{"formula": "Cu", "sg": "Fm-3m", "case": "solute Mo on the (100) surface, unreconstructed, with the step along [011], on the vicinal (9 -1 1) surface with terraces 11.4 Å wide, one Mo per 7.6 Å of step, with Mo in place of a top-layer Cu atom in the terrace's middle", "xc": "RPBE on rescaled PBEsol geometries", "remark": "relaxed with another moment than this method's", "local magnetic moment on Mo [Bohr magnetons]": 2.6}